ordered Mg0.5Cd0.5O in I4_1/amd; r²SCAN; compression modulus: 155 GPa
ZrMn4Ni15 in P4/mmm; r²SCAN; density: 8.58 g cm⁻³; ΔE vs. competing phases: 22 meV atom⁻¹; cohesive energy (E_coh): 4.65 eV/atom; total DOS at the Fermi energy: 0.40 per eV per atom
TiCuSi in Pnma; r²SCAN; shear modulus: 84 GPa; Young's modulus: 215 GPa
La2TiN3 in Cmcm; PBEsol+DMFT at 600 K; smaller of the magnetic-ion shares of the valence and conduction band edge states in DMFT, taken as 0 when no gap exists or a wide band sets it: 0.00 %
Cs2KAsBr6 in Fm-3m; r²SCAN; total magnetic moment per atom: 0.00 μ_B/atom
HfNbInC in P-3m1; r²SCAN; shear modulus: 106 GPa; Young's modulus: 258 GPa
Ga4SiO8 in C2/m; r²SCAN; total magnetic moment per atom: 0.00 μ_B/atom
V3MoO6 in R-3; r2SCAN+U; total magnetic moment per atom: 0.00 μ_B/atom
LaPdCuGa2 in P4/nmm; r²SCAN; ΔEf: -0.67 eV/atom
ZrFe5Si3 in P21/m, double counting: fixed, bands: r2scan, kelvin: 600; r2SCAN+DMFT at 600 K with a fixed double counting, paramagnetic; calculated paramagnetic-phase band gap from dynamical mean-field theory: 0.0 eV; largest screened local moment along one axis from paramagnetic DMFT: 1.45 μ_B; largest single-axis instantaneous local moment from dynamical mean-field theory: 2.12 μ_B
KGaH4 in Pnma; r²SCAN; density: 2.11 g cm⁻³; ΔE vs. competing phases: -51 meV atom⁻¹; cohesive energy (E_coh): 2.43 eV/atom
NaMo6Se8 in R-3; GGA-PBEsol; ΔEf: -0.62 eV/atom
Sr3Si2As4 in C2/c; the RPA on formation and cohesion (on r2SCAN's orbitals) (remark: from grey As); RPA energy of formation ΔEf: -0.95 eV/atom
Li2Ni3RhO8 in C2/m; r2SCAN+U; ΔEf: -1.26 eV/atom
BaBi6V4O20 in P-1, (-211) surface; r²SCAN (remark: perhaps lowered by a distortion); surface energy: 0.47 J/m^2
Ga4Ge3O12 in P-1; HSE; calculated direct gap Eg^dir: 4.05 eV